rutile titanium(IV) oxide (#136), Rh on the Ti site (Rh_Ti), charge +1, spin 1, about Cs symmetry, nucleus: Ti with 6 O at 1.92 to 2.04 Å, 2.99 Å from the atom with the most spin, mean of 2 alike / PBEsol on HSE06 geometries (remark: hardly checked against measurements for such a metal) / ⁴⁷Ti Fermi contact term a_iso: 0.62 MHz / ⁴⁷Ti anisotropic hyperfine coupling b (A∥ = a + 2b): -0.12 MHz